First-principles data

| compound | space group | system | theory | remark | trap level Et − Ev (3+/2+) [eV] | trap depth Ec − Et (3+/2+) [eV] | trap level Et − Ev (2+/+) [eV] | trap depth Ec − Et (2+/+) [eV] |
|---|---|---|---|---|---|---|---|---|
| wurtzite indium nitride | P6_3mc | platinum incorporated on the indium sublattice | DD-RSH-CAM | an unsure finite-size correction; spin-orbit coupling matters here, and is left out; less sure for a partly filled d or f shell; a lower state may be missing; this method missed its lab check | 0.32 | 0.36 | 0.59 | 0.09 |